HSE gives tetragonal ordered Hf₀.₇₅Zr₀.₂₅C (P4/mmm, no. 123) a calculated energy band gap of 0.00 eV.